Task: estimate the hybrid DFT (HSE06) result for an O vacancy with added H near the interface of SiO2 on relaxed Si0.25Ge0.75(001) (0.0 Å into the amorphous SiO2 from interface 1) (remark: one site in one model; this method missed its lab check).
Answer: +1/-1 CTL relative to the Si0.25Ge0.75 VBM 0.32 eV